Simulation summary

purple plague (AuAl2) (No. 225), one N atom captured by the Au monovacancy, N in 4-fold Al coordination / r2SCAN+rVV10 on rescaled r2SCAN geometries (remark: not checked against measurements) / binding energy of interstitial nitrogen to the vacancy excluding ZPE (positive for attraction): 2.47 eV / N–vacancy binding energy (relative to interstitial N, positive for attraction, with r2SCAN ZPE correction): 2.47 eV
aluminum (Al) (No. 225), vacancy-trapped nitrogen, N in 4-fold Al coordination / r2SCAN (remark: not checked against measurements; a site further from the vacancy may bind it more) / binding energy of interstitial nitrogen to the vacancy excluding ZPE (positive for attraction): 0.00 eV / E_bind(N_i–vacancy) incl. ZPE (attraction positive): 0.00 eV
palladium silicide (Pd2Si) (No. 189), one N atom captured by the Pd monovacancy, lowest in energy of the symmetry-distinct Pd sites, N–Si coordination number 2 / r2SCAN (remark: not checked against measurements) / binding energy of interstitial nitrogen to the vacancy excluding ZPE (positive for attraction): 0.59 eV / E_bind(N_i–vacancy) incl. ZPE (attraction positive): 0.58 eV
titanium monosilicide (TiSi) (No. 62), one N atom captured by the Si monovacancy, N in 5-fold Ti coordination / r2SCAN+rVV10 on rescaled r2SCAN geometries (remark: not checked against measurements) / binding energy of interstitial nitrogen to the vacancy excluding ZPE (positive for attraction): 2.71 eV / N–vacancy binding energy (relative to interstitial N, positive for attraction, with r2SCAN ZPE correction): 2.71 eV
PtAl2 (Fm-3m), N trapped at a vacancy of Al, N next to 4 Al, one Pt atom moved from its own site to a site of Al / r2SCAN+rVV10 on rescaled r2SCAN geometries (remark: not checked against measurements; a lower, broken-up form of the interstitial isn't counted) / binding energy of interstitial nitrogen to the vacancy excluding ZPE (positive for attraction): 1.04 eV / N–vacancy binding energy (relative to interstitial N, positive for attraction, with r2SCAN ZPE correction): 1.04 eV
TiAl (P4/mmm), N trapped at a vacancy of Al, N next to 1 Al and 4 Ti / PBEsol on rescaled r2SCAN geometries (remark: not checked against measurements; run without spin, though r2SCAN would give the crystal moments) / binding energy of interstitial nitrogen to the vacancy excluding ZPE (positive for attraction): 0.65 eV / N–vacancy binding energy (relative to interstitial N, positive for attraction, with r2SCAN ZPE correction): 0.64 eV
Al3Sc (Pm-3m), N trapped at a vacancy of Sc, N next to 4 Al and 1 Sc / r2SCAN (remark: not checked against measurements) / binding energy of interstitial nitrogen to the vacancy excluding ZPE (positive for attraction): 0.28 eV / E_bind(N_i–vacancy) incl. ZPE (attraction positive): 0.27 eV
iridium monosilicide (IrSi) (No. 62), one N atom captured by the Si monovacancy, N with 4 Ir in its coordination shell, host Ir pushed out of the lattice sites / PBEsol on rescaled r2SCAN geometries (remark: not checked against measurements) / binding energy of interstitial nitrogen to the vacancy excluding ZPE (positive for attraction): 1.14 eV / N–vacancy binding energy (relative to interstitial N, positive for attraction, with r2SCAN ZPE correction): 1.15 eV
copper dialuminide (CuAl2) (No. 140), one N atom captured by the Cu monovacancy, N in 4-fold Al coordination / r2SCAN+rVV10 on rescaled r2SCAN geometries (remark: not checked against measurements) / binding energy of interstitial nitrogen to the vacancy excluding ZPE (positive for attraction): 0.24 eV / N–vacancy binding energy (relative to interstitial N, positive for attraction, with r2SCAN ZPE correction): 0.25 eV
nickel monosilicide (NiSi) (No. 62), one N atom captured by the Ni monovacancy, 3 Si and 1 Ni around the nitrogen atom / r2SCAN+rVV10 on rescaled r2SCAN geometries (remark: not checked against measurements) / binding energy of interstitial nitrogen to the vacancy excluding ZPE (positive for attraction): 1.98 eV / N–vacancy binding energy (relative to interstitial N, positive for attraction, with r2SCAN ZPE correction): 1.99 eV
rhodium silicide (RhSi) (No. 62), one N atom captured by the Si monovacancy, 2 Si and 3 Rh around the nitrogen atom / r2SCAN (remark: not checked against measurements) / binding energy of interstitial nitrogen to the vacancy excluding ZPE (positive for attraction): 1.10 eV / E_bind(N_i–vacancy) incl. ZPE (attraction positive): 1.14 eV